{"formula": "gallium nitride", "case": "Mg_{Ga}–V_{Ga} center, net spin 1 μB at charge +1 and 0 μB at charge 0", "xc": "r2SCAN", "remark": "the spin is unsure; such values missed their lab check", "relaxation energy in charge state +1, from the equilibrium geometry of charge state 0 [eV]": 0.38, "electron–phonon coupling strength (Huang–Rhys factor) in charge state +1, from the geometry of charge state 0": 9.3, "effective harmonic phonon energy of the q = +1 potential energy curve in the +1/0 configuration coordinate diagram [meV]": 30, "relaxation energy in charge state 0, from the equilibrium geometry of charge state +1 [eV]": 0.50, "electron–phonon coupling strength (Huang–Rhys factor) in charge state 0, from the geometry of charge state +1": 12, "effective harmonic phonon energy of the q = 0 potential energy curve in the +1/0 configuration coordinate diagram [meV]": 36}
{"formula": "silicon", "case": "Se_{Si}–Zn_{Si} center, net spin 1 μB at charge +1 and 0 μB at charge 0", "xc": "DD-r2SCAN", "remark": "from an extrapolated curve; such values missed their lab check", "relaxation energy in charge state +1, from the equilibrium geometry of charge state 0 [eV]": 0.09, "electron–phonon coupling strength (Huang–Rhys factor) in charge state +1, from the geometry of charge state 0": 3.9}
{"formula": "low quartz (silica)", "case": "As_{Si}–C_{O} center, net spin 0 μB at charge +1 and 1 μB at charge 0", "xc": "r2SCAN", "remark": "it has rearranged away from the named sites; the same atoms are lower as another defect; such values missed their lab check", "relaxation energy in charge state +1, from the equilibrium geometry of charge state 0 [eV]": 1.31, "electron–phonon coupling strength (Huang–Rhys factor) in charge state +1, from the geometry of charge state 0": 30, "effective harmonic phonon energy of the q = +1 potential energy curve in the +1/0 configuration coordinate diagram [meV]": 35, "relaxation energy in charge state 0, from the equilibrium geometry of charge state +1 [eV]": 1.40, "electron–phonon coupling strength (Huang–Rhys factor) in charge state 0, from the geometry of charge state +1": 30, "effective harmonic phonon energy of the q = 0 potential energy curve in the +1/0 configuration coordinate diagram [meV]": 39}
{"formula": "anatase (titanium dioxide)", "case": "Cu_{Ti}, net spin 5 μB at charge +2 and 4 μB at charge +1", "xc": "HSE06", "remark": "the same atoms are lower as another defect; from an extrapolated curve; such values missed their lab check", "relaxation energy in charge state +2, from the equilibrium geometry of charge state +1 [eV]": 1.04, "electron–phonon coupling strength (Huang–Rhys factor) in charge state +2, from the geometry of charge state +1": 26}